Calculations on an O atom (bonded to 1 In, 1 Ga and 1 Zn at 1.88 to 2.06 Å) in amorphous In-Ga-Zn oxide (In:Ga:Zn = 2:2:1) (defect-free, quenched sample 4) with LAK on r2SCAN geometries (remark: such values missed their lab check; a learned potential made the glass) yield a quadrupole coupling C_Q of ¹⁷O of 4.40 MHz.
With ωB97X-D3(BJ), we obtain for gaseous BeS⁻ (doublet, anion of: beryllium monosulfide) a Hirshfeld charge on the Be atom of -0.22 e, a Hirshfeld charge on the S atom of -0.78 e, a Hirshfeld spin population on the Be atom of 0.94 and a Hirshfeld spin population on the S atom of 0.07.
With HISS, we obtain for an interstitial cobalt atom in diamond cubic silicon (Fd$\bar{3}$m, cubic) (M$_{tot}$ = 2 μ_B at q = +1, M$_{tot}$ = 1 μ_B at q = 0) (remark: the spin is unsure; one charge would lose its carrier to a band) a mass-weighted displacement ΔQ between the charge states (+1/0) of 2.20 amu^½ Å and a largest displacement of an atom between the charge states (+1/0) of 0.25 Å.
Calculations on oxygen substituting for carbon neighboring an interstitial hydrogen atom in 4H-silicon carbide (P6$_{3}$mc, hexagonal) (4H polytype, charge 0, spin 1/2, on the quasi-cubic site of C, about C1 symmetry, nucleus: Si with 4 C at 1.88 to 1.89 Å, 3.05 Å from the atom with the most spin) with DD-PBE0 on HSE06 geometries (remark: this charge is never the stable one; rough, as it's sensitive to the k-mesh; the isotropic part lacks core polarization) yield an isotropic ²⁹Si hyperfine coupling a of -32.9 MHz and an axial ²⁹Si hyperfine coupling b (A∥ = a + 2b) of -0.68 MHz.
Calculations on a Ga atom (bonded to 4 O; 3.70 Å from the defect) at an O vacancy holding one H (charge +1; as H on metal; the missing O was bonded to 1 In, 1 Ga and 1 Zn; nearest metals In at 1.8 Å, Zn at 2.5 Å, Ga at 2.6 Å, In at 3.2 Å and Zn at 3.4 Å) in a-In–Ga–Zn–O with cation ratio In:Ga:Zn = 1:1:4 with LAK on r2SCAN geometries (remark: such values missed their lab check; a learned potential made the glass) yield a quadrupole coupling C_Q of ⁷¹Ga of 8.3 MHz.
Calculations on Ta at the Σ5 (310)[001] symmetric tilt grain boundary in fcc Rh (most stable site, one solute atom per 0.91 nm²) with r2SCAN yield a shortest Ta-Rh distance from the solute of 2.62 Å, a Bader charge of the Ta solute of 1.64 e and a Voronoi volume of the Ta solute of 13.8 Å³.
With rev-vdW-DF2, we obtain for an ordered monolayer of the phosphonic acid C4H11O3P (R-PO(OH)2 → RPO3* + H2, R = butyl) on pristine (110) facet of W (remark: this kind of calculation missed its lab check) a packing density with the lowest energy per molecule (out of 3.54, 4.04 and 4.72) of 4.72 molecules/nm².
Calculations on gaseous SiClBr2I⁻ (doublet, anion of: dibromochloroiodosilane) with ωB97X-D3(BJ) yield a zero-point energy of 0.116 eV, a lowest harmonic wavenumber of 52 cm-1 and a highest harmonic wavenumber of 490 cm-1.
Calculations on W at the Σ9 symmetric tilt boundary with GB plane (221) and tilt axis [1$\bar{1}$0] in bcc Mo (area per solute atom of 0.89 nm²) with RPBE (remark: the same calculation in r2SCAN missed its lab check) yield a segregation energy from a substitutional site in bulk Mo (negative if bound) (most stable site) of 0.00 eV.
With ωB97M-V/SMD//B3LYP-D4, we obtain for Si–N scission by HF$_{2}$⁻(aq) at Si(OH)$_{2}$-NH in cyclo-Si(OH)$_{2}$NH(SiH$_{2}$NH)$_{3}$ (Si3N4 cluster model) (3 additional explicit H₂O, etchant at 1 mol L⁻¹, associative reaction path) (remark: this method missed its lab check) a Gibbs energy of the reactant complex relative to the separated reactants (25 °C) of 17.2 kJ/mol, a Gibbs energy of the first transition state relative to the separated reactants (Si-F forms, 25 °C) of 38.9 kJ/mol, a Gibbs energy of the first intermediate relative to the separated reactants (adduct, 25 °C) of 26.8 kJ/mol, a Gibbs energy of the second transition state relative to the separated reactants (2 H transfers, 25 °C) of 54.3 kJ/mol, a Gibbs energy of the second intermediate relative to the separated reactants (adduct, 25 °C) of 11.6 kJ/mol and a Gibbs energy of the third intermediate relative to the separated reactants (adduct, 25 °C) of 18.8 kJ/mol.
Calculations on the gas-phase dissociative electron attachment e⁻ + AlMe(OMe)2 → Al(OMe)2 + CH3⁻ with CCSD(T)//ωB97X-D3(BJ) (remark: not checked against measurements) yield a thermochemical threshold energy at 0 K of 3.55 eV.
Calculations on *HCN → *CH + *N on NbSi$_{2}$(10$\bar{1}$2) (Si-terminated) with harmonic transition-state theory on optB88-vdW//rev-vdW-DF2 (remark: the same calculation in rev-vdW-DF2 missed its lab check on barriers; the surface itself rearranges; the barrier may be far too high, as the path may not begin at the reactant's lowest pose) yield a log10 of the backward rate constant in s⁻¹ (300 °C, per site at unit coverages) of -1.9.
With r2SCAN, we obtain for wurtzite-type AlN doped with hafnium on 4.17% of the cation sites and carbon on 4.17% of the anion sites (zero stress, one Al$_{46}$Hf$_{2}$C$_{2}$N$_{46}$ special quasirandom structure (SQS), single-domain) (remark: not checked against measurements) a piezoelectric constant e33 of 1.92 C/m², a piezoelectric constant e31 of -0.66 C/m², a piezoelectric constant e15 of -0.26 C/m² and a piezoelectric constant e31,f of a clamped film of -1.25 C/m².
With r2SCAN, we obtain for Th at the fcc Ir Σ7 (321)[$\bar{1}$11] symmetric tilt GB (area per solute atom of 0.83 nm²) (remark: only its sign was checked against measurements) a Rice-Wang change in the work of separation per solute atom (negative if embrittling) (solute left where the cleavage finds it) of -2.69 eV and a change in the work of separation per area (solute left where the cleavage finds it) of -0.52 J/m².
Calculations on a (310) slab of cobalt monosilicide (P2$_{1}$3, cubic) (outer planes as cut: Co/Si/Co/Co at depths of 0.0/0.3/0.4/0.5 Å) with rev-vdW-DF2 (remark: not checked against measurements) yield a work function of 4.68 eV. As measured, CoSi (P213) has a work function of 4.87 eV (polycrystal).
Calculations on the etch reaction NiCl2(s) + CH3OH(g) → NiCl(OCH3)(g) + HCl(g) of NiCl$_{2}$ in its bulk form (R-3m) with rev-vdW-DF2//r2SCAN+rVV10 (remark: only r2SCAN+rVV10 has a lab check's verdict) yield an overall reaction energy per atom removed of 2.46 eV.